* spinel FeCr2S4 [Fd-3m]: r2SCAN width of the fully spin-polarized energy window below the VBM 0.45 eV, spin splitting between the conduction band edges 0.40 eV